Calculations on epsilon-Tm$_2$S$_3$ with DFT (PBE) (remark: 4f moments left out) yield a magnetic moment of 0.00 μ_B/atom.